DFT results

| crystal | space group | system | theory | remark | result |
|---|---|---|---|---|---|
| Nd3Au3Bi4 | #220 | - | r²SCAN+rVV10 | - | phonon cutoff frequency 143 cm^-1; average phonon wavenumber 89 cm^-1; Debye temperature from the mean lattice vibrational frequency 170 K; largest phonon DOS gap 0 cm^-1; energy of zero-point lattice vibrations 16.5 meV atom⁻¹; cv at 298 K 0.132 kJ/(kg K) |
| double perovskite NaBa2IO6 | - | - | r2SCAN | - | formation energy from the elements -2.0 eV/atom |
| Li3DySb2 | #164 | hole carriers | r²SCAN + SOC | The undoped crystal's own electrons and holes change the coefficient by 10 μV/K or more up to 10¹⁹ per cm³ at 300 K, up to 10²⁰ at 600 K and up to 10²⁰ at 900 K, and the second set's often at heavier doping and lower temperature too. Those values, of which some even have their sign reversed, hang on the overlap, and on giving electrons and holes the same relaxation time. r2SCAN can close a real gap. In the DFT code and without spin-orbit coupling, HSE06 gives these bands a gap of 0.12 eV | S at carrier concentration 1e+18 cm⁻³ and T = 600 K -33 uV/K; S at carrier concentration 1e+19 cm⁻³ and T = 600 K -19 uV/K; S at carrier concentration 1e+20 cm⁻³ and T = 600 K 69 uV/K |
| La13Gd3O24 | C2 | - | r2SCAN | - | phonon free energy Fph(50 K) 48 meV atom⁻¹; phonon free energy Fph(100 K) 46 meV atom⁻¹; phonon free energy Fph(200 K) 33 meV atom⁻¹; phonon free energy Fph(298 K) 11 meV atom⁻¹; phonon free energy Fph(600 K) -95 meV atom⁻¹; phonon free energy Fph(1000 K) -294 meV atom⁻¹ |
| BaCuAsS4 | #82 | - | r²SCAN and r²SCAN+rVV10 | signs depend on the cell's orientation | electro-optic coefficient r51 14.9 pm/V; electro-optic coefficient r41 11.0 pm/V; electro-optic coefficient r13 10.4 pm/V; electro-optic coefficient r63 4.81 pm/V |
| Ca2P2Se6 | #14 | hole carriers | HSE06 + SOC | - | S at carrier concentration 1e+18 cm⁻³ and T = 300 K 674 uV/K; S at carrier concentration 1e+19 cm⁻³ and T = 300 K 476 uV/K; S at carrier concentration 1e+20 cm⁻³ and T = 300 K 282 uV/K; S at carrier concentration 1e+21 cm⁻³ and T = 300 K 107 uV/K |
| MoMn2P12 | #15 | at 600 K | r2SCAN | - | a-axis lattice thermal conductivity of a single 100 nm grain 9.2 W m⁻¹ K⁻¹; phonon thermal conductivity in the b direction inside one 100 nm grain 9.7 W m⁻¹ K⁻¹; single-grain lattice thermal conductivity κl (c axis, 100 nm grain) 8.1 W m⁻¹ K⁻¹ |
| Y2HfO5 | #62 | at 300 K | r2SCAN | - | a-axis lattice thermal conductivity of a single 100 nm grain 2.5 W m⁻¹ K⁻¹; phonon thermal conductivity in the b direction inside one 100 nm grain 6.2 W m⁻¹ K⁻¹; single-grain lattice thermal conductivity κl (c axis, 100 nm grain) 2.6 W m⁻¹ K⁻¹ |
| BiF5 | #87 | electron carriers | HSE06 + SOC | - | S at carrier concentration 1e+18 cm⁻³ and T = 600 K -577 uV/K; S at carrier concentration 1e+19 cm⁻³ and T = 600 K -380 uV/K; S at carrier concentration 1e+20 cm⁻³ and T = 600 K -192 uV/K; S at carrier concentration 1e+21 cm⁻³ and T = 600 K -62 uV/K |
| CdC2O4·3H2O | #2 | - | r²SCAN and r²SCAN+rVV10 | - | static dielectric constant ε0 5 |
| SiSe | #36 | - | r²SCAN+rVV10 and r²SCAN | - | largest thickness-shear coupling k² 1.1 %; maximum e31,f 0.18 C/m2; largest energy harvesting figure of merit e31,f²/ε 0.4 GPa |
| rock-salt CsH | Fm-3m | electrons | r²SCAN + SOC | - | S at carrier concentration 1e+18 cm⁻³ and T = 600 K -606 uV/K; S at carrier concentration 1e+19 cm⁻³ and T = 600 K -408 uV/K; S at carrier concentration 1e+20 cm⁻³ and T = 600 K -218 uV/K; S at carrier concentration 1e+21 cm⁻³ and T = 600 K -72 uV/K |